TiN (space group P63/mmc); RPA@PBEsol (remark: doubtful: it includes the strain energy of another functional's geometry); energy relative to the WC-type phase: -125.1 meV atom⁻¹